Simulation summary

TiHf₃Te₈, Se incorporated on the Te sublattice (SeTe) (next to 3 Hf) in a sheet, sublattice concentration 1/24 by r²SCAN -> substitution energy -0.84 eV
tetragonal ZnK₂F₄ in I4/mmm, no. 139, O incorporated on the F sublattice (OF) (6-fold site), sublattice concentration 1/20 by GGA-PBEsol -> substitution energy 3.83 eV